orthorhombic CuGeO3 (001) (top layer O, then Ge and 2 O) was studied in r2SCAN+rVV10, where its surface energy γ equals 0.39 J/m².